{"formula": "amorphous HfO2 with 6.7 OH per nm²", "case": "reaction [C6H5FN]* + HfCl4 → Cl* + [C6H5FN]HfCl3 at a full inhibitor layer of FC6H4NH2 (bound by FC6H4NH2 + OH* → C6H5NF* + H2O; 3.3 per nm²), 1.19 nm² cell, gas at 10 Pa", "xc": "transition-state theory on rev-vdW-DF2//r2SCAN+rVV10", "remark": "not checked against measurements; from a constrained structure, not a true saddle; in the adsorbed product the ligand only bridges to the surface; one patch of a glass that a learned potential made; the constraint may raise the top; with estimated vibrations", "log10 of the net rate per site in s⁻¹, ignoring competing reactions (150 °C)": -1.9, "log10 of the net rate per site in s⁻¹, ignoring competing reactions (250 °C)": -1.8, "log10 of the net rate per site in s⁻¹, ignoring competing reactions (350 °C)": -1.7}
{"formula": "disordered RuO2 on Ru(0001) with an OH density of 3.8 nm⁻² (ruthenium native-oxide model)", "case": "reaction Ru(EtCp)2 → C14H17Ru* + H* (by C-H scission; Ru(EtCp)2 = bis(ethylcyclopentadienyl)ruthenium) at a full inhibitor layer of bis(dimethylamino)dimethylsilane (bound by SiMe2(NMe2)2 + H* → SiC4H12N* + C2H7N; 1.9 per nm²), less one molecule per cell,, 1.57 nm² slab cell, gas phase at 10 Pa", "xc": "transition-state theory on optB88-vdW//r2SCAN+rVV10", "remark": "not checked against measurements; an unconfirmed saddle; its electronic state is in doubt; one patch of a glass that a learned potential made; the product can fall back, so it assumes a further step that takes 1 s; with estimated vibrations", "log10 of the net rate per site in s⁻¹, ignoring competing reactions (150 °C)": -15.8, "log10 of the net rate per site in s⁻¹, ignoring competing reactions (250 °C)": -15.5, "log10 of the net rate per site in s⁻¹, ignoring competing reactions (350 °C)": -15.3}